First-principles data

formula & symmetry & theory & result \\
\hline
CdPdPr & P-62m & r²SCAN & electron–phonon coupling constant λ 0.51; partial λ of the lowest three phonon branches relative to λ_tot 21 %; critical temperature for superconductivity with the 4f electrons treated as nonmagnetic 0.77 K; T_c (anisotropic gap, no 4f moments) 0.80 K; critical temperature T_c from McMillan's formula with 4f magnetism ignored 0.87 K; Allen-Dynes superconducting critical temperature in the absence of 4f moments 0.89 K \\
Ba2IrO3 & Immm & PBEsol + spin-orbit coupling & electron–phonon coupling constant λ 0.10; partial λ of the lowest three phonon branches relative to λ_tot 12 %; SC transition temperature (Tc) 0.00 K; anisotropic superconducting transition temperature 0.00 K; γ (with electron-phonon mass enhancement) 4.8 mJ/(K² mol of formula units); total density of states at E_F (spin up + spin down) 0.31 per eV per atom \\